First-principles data

At the HSE06 level, Mg4ZnSe5 (space group I-4m2) shows a calculated smallest direct gap of 3.284 eV and a hole mass (harmonic mean over directions) of 0.545 m_e.
At the PBEsol level, the hafnium iridium germanide HfIrGe2 (space group P4/nmm, #129) shows a bulk modulus of 148 GPa.